Computed values

Zr5Zn (space group P-62m); PET-OMAD-S (machine-learned potential) (remark: without LO-TO splitting); highest zone-center phonon frequency 186 cm⁻¹
KCdPO4 (space group I-4); PBEsol (remark: without LO-TO splitting); highest zone-center phonon frequency 997 cm⁻¹
Mo3S3Se2Te (space group Cm), -1.5% (001) biaxial strain; rVV10 (remark: without LO-TO splitting); highest zone-center phonon frequency 406 cm⁻¹
Y2Ni2Te (space group P-6m2), -1% biaxial strain in the (0001) plane; HSE06 (remark: without LO-TO splitting); highest zone-center phonon frequency 246 cm⁻¹
Mg5ZnS2Te4 (space group P3m1), +2.4% (0001) biaxial strain; HSE06 (remark: without LO-TO splitting); highest zone-center phonon frequency 369 cm⁻¹
In4GaP3As2 (space group R3m); r2SCAN (remark: without LO-TO splitting); highest zone-center phonon frequency 335 cm⁻¹
TiRu2IrAl2 (space group Cmmm); PBEsol (remark: without LO-TO splitting); highest zone-center phonon frequency 364 cm⁻¹
Tl2LiYI6 (space group Fm-3m); N12 (remark: without LO-TO splitting); highest zone-center phonon frequency 220 cm⁻¹
AlRu2B2 (space group P4/mbm); PBEsol (remark: without LO-TO splitting); highest zone-center phonon frequency 615 cm⁻¹
La3ZnIn2 (space group P4/mmm), +1.5% biaxial strain in the (001) plane; HSE06 (remark: without LO-TO splitting); highest zone-center phonon frequency 113 cm⁻¹
ScAlN2 (space group R-3m), under 10 GPa pressure; r2SCAN (remark: without LO-TO splitting); highest zone-center phonon frequency 734 cm⁻¹
SiSn (space group P63mc), -1% (0001) biaxial strain; r2SCAN (remark: without LO-TO splitting); highest zone-center phonon frequency 357 cm⁻¹